the reaction CH3NH* → CH3* + NH* on Si-terminated TaSi2(10-12) / harmonic transition-state theory on r2SCAN+rVV10//rev-vdW-DF2 (remark: the same calculation in rev-vdW-DF2 missed its lab check on barriers; the surface itself rearranges) / log10 kf(200 °C) in s⁻¹ -8.9 / log10 kf(300 °C) in s⁻¹ -4.9 / log10 kf(400 °C) in s⁻¹ -2.0 / 300 °C reverse rate constant per site at unit coverages, log10(k/s⁻¹) -12.8
thermal ALD of RuAl on Al-terminated RuAl(100) from Ru(Me-amd)2(CO)2, then Al(CH3CH(CH2)CH3)3, doses: 10 Pa for 2 s then 100 Pa for 10 s, with 5 s purges, Me-amd: N,N'-dimethylacetamidinate / a mean-field microkinetic model on r2SCAN+rVV10//rev-vdW-DF2 (worse than guessing on published processes) (remark: this model missed its lab check; depends on steps whose barriers are unknown; growth from the precursor alone may be false; the precursor already loosens a ligand as it lands; the model has no sink for the precursor's carbon, so any that stays limits growth; the cycles deposit an excess of the co-reactant's metal, off the film's composition, with solid Al2O3 favoured; the co-reactant alone keeps depositing its own metal) / net growth per cycle of aluminum at a deposition temperature of 400 °C 500000 atoms/nm² / net growth per cycle of ruthenium at a deposition temperature of 400 °C 0.16 atoms/nm²
clean monoclinic WO3(001), ordered monolayer of the carboxylic acid C7H6O2 (R-COOH → RCOO* + H*, R = phenyl, H* on a surface anion), 3.69 molecules per square nanometre, with 2 in the computational cell / BEEF-vdW on rev-vdW-DF2 geometries (remark: not checked against measurements; protons moved, so the layer isn't quite the equation's product) / energy change per molecule on reaction of the gas with the uncoated surface (negative if energy is released) -1.02 eV
the gas-phase reaction Al(CH3CH(CH3)O)(CH3)2 + Si(NH2)4 → Al(CH3)2(NH2) + Si(NH2)3(OCH(CH3)2), second reactant: a molecular model of an amino group; surface modeled: silicon nitride / ωB97X-D3(BJ) (remark: the pair has a much lower bound form, so the molecule may stay on the site instead) / entropy of reaction at 298 K and 1 bar 2.9 J/(mol K) / ZPE correction to ΔH_rxn -1.5 kJ/mol
low-density a-InGaZnO4 model with ρ = 4.75 g·cm⁻³, O atom (bonded to 1 In, 1 Ga and 1 Zn; 2.82 Å from the defect) at an O vacancy holding one H (charge +1; as H on metal; the missing O was bonded to 2 In, 1 Ga and 1 Zn; nearest metals Ga at 2.0 Å, In at 2.0 Å, In at 2.5 Å, Zn at 2.8 Å and Zn at 3.5 Å) / HSE06 on r2SCAN geometries (remark: such values missed their lab check; a learned potential made the glass) / ¹⁷O C_Q 5.70 MHz
aqueous-phase [SnF(OH)4(H2O)]−, octahedral, S = 0 / B3LYP-D4/C-PCM with no outer waters / Sn–F bond distance 2.044 Å / minimum tin–oxygen bond length to an OH ligand 2.036 Å / longest Sn–O(hydroxo) distance 2.050 Å / length of the Sn–O(aqua) bond 2.371 Å
gaseous CrBr4, name: chromium tetrabromide / ωB97M-V//ωB97X-D3(BJ) (remark: not checked against measurements; unsure, as CCSD(T) disagrees; a ground state's spin is unsure) / adiabatic ionization energy 10.07 eV
Ru(0001) surface, no adsorbates or surface termination groups, reaction SiH3* → SiH2* + H* (further dissociation; following SiH4 → SiH3* + H*; the grafted Si is bonded to three Ru of the surface), cell cross-section 1.01 nm² parallel to the surface / r2SCAN+rVV10 (remark: other bonds change too; the initial surface has a lower form) / ΔE_ZPE of the reaction -0.02 eV
SiMe4 adsorbed on bare NiAl(110), 1.08 intact molecules per nm² / r2SCAN+rVV10 / deformation energy of the surface 0.00 eV / deformation energy of the adsorbate 0.00 eV / interaction energy of adsorbate and substrate frozen in their adsorbed geometries -0.35 eV / E_ads,nl (nonlocal dispersion part of the adsorption energy) -0.27 eV
Al4Zr2C5 (space group R-3m, No. 166), r2SCAN-relaxed structure / r2SCAN + Boltzmann transport with a constant mean free path (remark: this method missed its lab check; so anisotropic that a polycrystal's value can lie far from the mean) / apparent Hall density at T = 295 K based on the magnitude of the average RH 0.650 ×10²² cm⁻³ / Hall mobility per nm of mean free path at 295 K 2.41 cm2/V·s
Mo substituting for Si at the coincidence interface of tetragonal MoSi2(110) with TiN(001), substituting on the most compressed Si site, one antisite atom per 1.06 nm², matched at 6:12 surface cells, rotated by 1.7°, TiN strained by 2.7% and -3.8% / r2SCAN (remark: not checked against measurements; an idealized interface, with no sites tried inside the TiN) / segregation energy relative to a substitutional site in bulk MoSi2 (negative = favorable segregation) -0.71 eV
wurtzite AlN with Ca on 16.7% of the cation sites and Ti on 16.7% of the cation sites, stress-free, one quasi-random Al32Ca8Ti8N48 cell / r2SCAN+rVV10 / effective coordination number around Al 3.9 / mean bond length of aluminum atoms 1.903 Å / effective coordination number around Ca 4.0 / mean bond length of calcium atoms 2.273 Å / effective coordination number around Ti 3.8 / mean bond length of titanium atoms 1.924 Å
quartz (SiO2) (space group P3221, No. 154), germanium substitutional on silicon complexed with an aluminum substitutional on silicon, charge 0, spin 1/2, about C1 symmetry, nucleus: O with 1 Si at 1.62 Å and 1 Ge at 1.71 Å, 2.82 Å from the atom with the most spin / PBEsol on HSE06 geometries (remark: HSE06, which gave the structure, may spread the hole too far) / a_iso(¹⁷O) 0.87 MHz / anisotropic part b of the ¹⁷O hyperfine interaction (A∥ = a_iso + 2b) -7.24 MHz / eQV_zz/h at the ¹⁷O nucleus -6.56 MHz / atomic spin population (Voronoi partitioning) 0.043 electrons
gaseous Ru(OMe)3, name: trimethoxoruthenium / binary-encounter-Bethe (BEB) theory on Hartree-Fock orbitals with an ωB97M-V threshold (remark: not checked against measurements; its ionization threshold is unsure; Hartree-Fock's electronic state may differ from DFT's) / ionization rate constant Kiz for Maxwellian electrons at Te = 2 eV 3e-16 m³/s / ionization rate constant Kiz for Maxwellian electrons at Te = 3 eV 2.5e-15 m³/s / ionization rate constant Kiz for Maxwellian electrons at Te = 5 eV 1.8e-14 m³/s / ionization rate constant Kiz for Maxwellian electrons at Te = 10 eV 1e-13 m³/s
lone yttrium adatom on suspended monolayer 1H-WS2 with one W vacancy and its entire first S coordination shell of six atoms also vacant / RPBE on r2SCAN+rVV10 geometries (remark: the same calculation in r2SCAN+rVV10 missed its lab check; the empty opening is metastable) / maximum binding energy over all sites, relative to the free atom (positive = bound) 7.42 eV / ΔETS for atom permeation, referenced to the gas-phase atom -6.90 eV / energy change from an adatom on the pristine sheet to the most stable site -6.19 eV / saddle-point energy for permeation through the sheet, relative to an adatom on the pristine sheet -5.67 eV
adsorbate-free Mo (110) facet, C atom (bonded to O and Mo, and to 3 Mo of the surface; C-O 1.25 Å, C-Mo 2.26 Å, C-surface Mo 2.07 to 2.62 Å) of intact adsorbed Mo(CO)6, surface coverage 0.89 nm⁻² / r2SCAN+rVV10 (remark: partly dissociated, with a bond stretched by over 18%) / vertical offset Δz from the highest non-H atom of the pre-adsorption surface 1.7 Å
SiMe3(NMe2) adsorbed on bare β-Si3N4(0001), coverage 0.67 per nm², intact / HSE06-D3//r2SCAN+rVV10 (remark: not checked against measurements; the surface is metastable, as it has a lower form; at best metastable, as a reacted form is lower in r2SCAN+rVV10) / adsorption energy, negative when adsorption is favourable -2.62 eV
interstitial H in amorphous In-Ga-Zn oxide (In:Ga:Zn = 4:1:1), charge -1, with H bonded to Zn at 1.64 Å, In at 1.86 Å, and 2.44 Å from the nearest O / r2SCAN (remark: a learned potential made the glass; this method's wavenumbers just missed their lab check) / highest harmonic wavenumber of H 1580 1/cm / Bader net charge on hydrogen -0.42 e
bare Cu(111), reaction SiMe2(C2H4CF3)(NMe2) → C7H15F3NSi* + H* (by C-H scission; SiMe2(C2H4CF3)(NMe2) = (dimethylamino)dimethyl(3,3,3-trifluoropropyl)silane), 0.88 nm² cell, gas at 10 Pa / transition-state theory on rev-vdW-DF2//r2SCAN+rVV10 (remark: this method missed its lab check on sticking probabilities; assumes that the H is carried off; crowded by its periodic images) / lg(r_net / s⁻¹) per site, competing pathways excluded, T = 150 °C -2.2 / lg(r_net / s⁻¹) per site, competing pathways excluded, T = 250 °C -2.2 / lg(r_net / s⁻¹) per site, competing pathways excluded, T = 350 °C -2.1 / lg(r_net / s⁻¹) per site, competing pathways excluded, T = 450 °C -2.0
As in place of one Si atom 0.6 Å below the Si-terminated hexagonal MoSi2(10-11) surface / r2SCAN+rVV10 on rescaled rev-vdW-DF2 geometries (remark: the same calculation in rev-vdW-DF2 missed its lab check on pure metals) / substitutional impurity formation energy (μ_As set by gaseous AsH3 minus 3/2 H2, μ_Si by bulk solid Si) -1.07 eV / segregation energy relative to the equivalent site 4.5 Å below the surface (negative if this site is favored) -1.36 eV
clean Si(001)-2×1, strained by −1.5% in its plane, reaction Pb (adatom) + Si (top layer) → Pb (top layer) + Si (adatom) (an adatom's exchange into the top layer), 2.29 nm² cell / r2SCAN+rVV10 (remark: not checked against measurements; a higher saddle may lie on the way; a structure isn't fully relaxed) / barrier height 1.35 eV / backward reaction barrier 0.98 eV
ordered Hf0.5Zr0.5O2 (space group Pc, No. 7), vacancy on the oxygen sublattice, O site, 2 Hf + 2 Zr neighbours at a mean 2.19 Å, net moment 0 μB at charge 0 and 1 μB at charge -1, metastable form at charge 0 / r2SCAN (remark: such energies were too low in their lab check) / E_abs for electron photoemission to the conduction band from q = -1 (vertical) 1.01 eV
dissociation of adsorbed HCO into CH* and O* on Si-terminated t-WSi2(112) (tetragonal) / r2SCAN+rVV10//rev-vdW-DF2 (remark: the same calculation in rev-vdW-DF2 missed its lab check) / ETS − EIS, with the adsorbed reactant as initial state 0.88 eV
gas-phase reaction BiCl2(NEtMe) → BiCl2 + NEtMe / a collision-limit estimate on ωB97M(2)//PBE0-D3(BJ) (remark: not checked against measurements) / log10 of the upper-bound first-order rate constant (s⁻¹) in the high-pressure limit at 200 °C -2.0 / log10 of the upper-bound first-order rate constant (s⁻¹) in the high-pressure limit at 300 °C 1.8 / log10 of the upper-bound first-order rate constant (s⁻¹) in the high-pressure limit at 400 °C 4.4
an extra Na atom in hydrogenated amorphous silicon, with 10% H, Fermi level at mid-gap / PBEsol on r2SCAN geometries (remark: not checked against measurements; a learned potential made the glass) / ground-state charge state 1 e
Si(110) with adsorbed H covering the rest of the surface, loss peak (mostly the Si-H stretch of SiH bonded to three Si) in the infrared difference spectrum (after less before, reacting groups only, field normal to the surface, 20 cm-1 line width) of the step Cl* + H* → HCl(g) (at two bonded surface atoms (Ge-Cl and Ge-H)), cell covering 1.3 square nanometres / r2SCAN+rVV10 (remark: not checked against measurements; this method's intensities are noisy on Si and Ge, and weak ones by twofold or more; the product may have lower forms) / magnitude of the negative IR difference peak per cell, as the intensity of one line of equal height 13 km/mol
substitutional fluorine impurity (F_O) in amorphous Ga2O3, at an O site with original Ga–O bond lengths of 1.82, 1.91 and 1.95 Å, EF at the CBM, referenced to ½F2 and ½O2 / r2SCAN (remark: a learned potential made the glass; not checked against measurements; one site in one model) / formation energy in charge state +1 -0.55 eV
the reaction CH2CCH* → CH2C* + CH* on Ru/Si-terminated CsCl-type RuSi(110) / rev-vdW-DF2 / length of the breaking C-C bond at the TS 1.91 Å / ν_imag of the transition state (magnitude, slab frozen) 494 1/cm / Bader charge on the adsorbate in the transition state (net) -1.83 e / zero-point energy contribution to the forward activation barrier -0.06 eV
NH2/NH3-terminated AlN(0001) (3:1, one ligand on every top Al) after NH2-to-Br exchange at 1.0 sites/nm², reaction NH2(surface) + 1/2 Br2(g) → Br(surface) + 1/2 N2(g) + H2(g), simulation cell with a 1.00 nm² cross-section parallel to the surface / HSE06//r2SCAN+rVV10 (remark: not checked against measurements; the polar slab has an unscreened field) / avg. reaction energy, zero to current coverage -0.34 eV
GaN, boron substitutional on gallium complexed with a boron substitutional on gallium, charge +1, spin 1/2, about C1 symmetry, nucleus: B with 4 N at 1.60 to 1.66 Å, part of the defect, 1.6 Å from the atom with the most spin / HSE06 (remark: in a test radical the isotropic part was over 25% off the all-electron value) / isotropic hyperfine parameter a for ¹¹B -22.8 MHz / ¹¹B anisotropic hyperfine constant b (A∥ = a + 2b) 2.77 MHz
MoPt2-type Pt2W, relaxed using the r2SCAN functional, a the shortest axis and c the longest / LAK / ρ₀λ product along a (constant mean free path approximation) 5.13 ×10⁻¹⁶ Ω m² / product of bulk resistivity and electron mean free path for current along b, with constant mean free path 11.2 ×10⁻¹⁶ Ω m² / (ρ₀λ)_c, constant mean free path 20.8 ×10⁻¹⁶ Ω m² / resistivity times electron mean free path (same λ for all states, from the directional mean of the conductivity) 9.03 ×10⁻¹⁶ Ω m²
*BH2OC(CF3)(CHC(CF3)(O)) dissociation to *hfac + *BH2 on Rh(111), hfac: hexafluoroacetylacetonate / rev-vdW-DF2 (remark: this method missed its lab check; the barrier may be far too high, as the path may not begin at the reactant's lowest pose) / saddle-point energy with respect to the gaseous reactant -1.68 eV